DFT results

| crystal | symmetry | system | functional | remark | result |
|---|---|---|---|---|---|
| TaC | Fm-3m | dissolved W, rich limits set by the pure elements or spontaneous vacancies, ignoring other compounds | RPBE on r2SCAN geometries | the same calculation in r2SCAN missed its lab check | Q (V_Ta mechanism, equilibrium, Ta-rich, from the most stable site) 7.21 eV; equilibrium activation energy Q for diffusion via Ta vacancies in the C-rich limit, measured from its lowest-energy site 6.79 eV |
| m-hafnium oxide | - | Y_Hf-V_O pair, charge 0, spin 1/2, on the O site with 3 Hf at a mean 2.08 Å, about C1 symmetry | PBEsol on HSE06 geometries | - | summed spin population Σρ(Hf) 0.51 electrons; summed spin population Σρ(O) 0.33 electrons; summed spin population Σρ(Y) 0.16 electrons |
| a-SiO2 surface at a coverage of 4.1 OH/nm² | - | band of the symmetric C-H stretch of CH3 bonded to N (2 modes per cell) at the reacting site after the step O-H* + O-Hf(NEtMe)3* → (O)2Hf(NEtMe)2* + HNEtMe (earlier: Hf(NEtMe)4 binds at O-H and loses NEtMe as HNEtMe), 1.5 nm² cell | DFT (PBEsol) | not checked against measurements; one small patch, and a learned potential made the glass; the product may have lower forms; rough, from few k-points | in-plane infrared intensity I_x + I_y per cell 82 km/mol |
| low-density non-crystalline InGaZnO4 (mass density 5.53 g/cm³) | - | O atom (bonded to 3 Ga; 2.80 Å from the defect) at an O vacancy (charge 0; the missing O was bonded to 2 Ga and 2 Zn; nearest metals Ga at 1.2 Å, Zn at 1.8 Å, Zn at 1.9 Å, Ga at 2.6 Å and Ga at 2.9 Å) | LAK on r2SCAN geometries | such values missed their lab check; a learned potential made the glass | ¹⁷O QCC (C_Q) 5.87 MHz |